compound & case & functional & remark & result \\
\hline
alpha-aluminium oxide & V_O-Ca_Al pair, charge 0, spin 1/2, about C1 symmetry, nucleus: Al with 5 O at 1.83 to 1.96 Å, with the most spin & HSE06 & the sign means little, as η is near 1 & ²⁷Al quadrupolar coupling constant 2.95 MHz; EFG asymmetry parameter η 0.93 \\
w-aluminium nitride & point defect Na_Al, charge 0, spin 1, about Cs symmetry, nucleus: Al with 4 N at 1.87 to 1.88 Å, 1.88 Å from the atom with the most spin, mean of 2 alike & PBEsol on HSE06 geometries & - & ²⁷Al quadrupolar coupling constant 2.99 MHz; atomic spin population (Voronoi partitioning) 0.000 electrons \\